## monoclinic Cd2Sn3O8 [No. 12]
LDA results
average electron effective mass: 0.20 m0